Calculated properties

clean Mo(110), C atom (bonded to 3 H and C; one of 4 alike) of intact adsorbed SiH3(NiPr2), 0.89 nm⁻² coverage; PBEsol ΔSCF on r2SCAN+rVV10 geometries (remark: its lab check passed, but had no case like this; at best metastable, as a reacted form is lower); C 1s core-level binding energy relative to EF (calibrated against one experimental peak) 284.95 eV